Simulation summary

formula  case  theory  remark  E$_{max}$ of the proposed path vs. gas-phase reactant [eV]
decomposition of AlH$_{3}$(N(CH$_{3}$)$_{3}$)* to AlH$_{3}$* + N(CH$_{3}$)$_{3}$* on Mo(110) with a preadsorbed I layer of 5.3 nm⁻²  1.12 nm² cell  rev-vdW-DF2  this method missed its lab check on clean surfaces' barriers; the layer rearranges into a higher form than its reference, and a lower one may exist; no saddle, and the path may rise further  -0.86